Simulation summary

KSbO3 (Fd-3m)
functional: r2SCAN+rVV10
ΔHf: -1.83 eV atom⁻¹

tantalum phosphide (I41md), (110) facet
functional: DFT-r2SCAN
surface energy per unit area: 2.47 J m⁻²

Pd3CaO4 (Pm-3n)
functional: DFT-r2SCAN
ΔHf: -1.36 eV atom⁻¹

Ru2Mn2Cu3CaO12 (C2/m)
functional: DFT-r2SCAN
ΔHf: -1.54 eV atom⁻¹